Computed values

* orthorhombic Co3 Mo3 Ru2 in Pmm2: r2SCAN (remark: doubtful) lowest optical phonon at the zone centre (negative if imaginary) 65.50 cm⁻¹
* tetragonal Ag1 In5 La1 in P4/mmm, under biaxial strain of -0.75% in the (001) plane: PBEsol density of states within about 0.2 eV of the Fermi level 0.435 states/eV per atom, energy relative to the unstrained cell 0.660 meV/atom, mean in-plane stress, positive in tension -0.564 GPa